{"formula": "4H-silicon carbide", "case": "boron substituting for silicon adjacent to vanadium substituting for silicon, 4H polytype, charge -1, spin 1/2, on the hexagonal site of Si and the quasi-cubic site of Si, about C1 symmetry, nucleus: Si with 4 C at 1.88 to 1.90 Å, 3.01 Å from the atom with the most spin", "xc": "PBEsol on HSE06 geometries", "remark": "the isotropic part lacks core polarization", "isotropic HFCC of ²⁹Si [MHz]": -27.7, "b(²⁹Si) (A∥ = a + 2b) [MHz]": -0.98}